the reaction MoH2Cp2* → MoH2(cyclo[CCHCHCHCH])(Cp)* + H* on Si-terminated tetragonal MoSi2(112) precovered with 3.6 N(CH3)2 per nm², 1.65 nm² cell by harmonic transition-state theory on rev-vdW-DF2 (remark: this method missed its lab check on clean surfaces' barriers; may be too fast, as any rise to the separated fragments isn't counted) => log₁₀ of the forward rate constant k<sub>f</sub> (s⁻¹) at 200 °C -2.3, log₁₀ of the forward rate constant k<sub>f</sub> (s⁻¹) at 300 °C 0.2, log₁₀ of the forward rate constant k<sub>f</sub> (s⁻¹) at 400 °C 1.9, base-10 logarithm of the reaction probability per incident gas molecule at 300 °C, if not blocked by the layer -14.0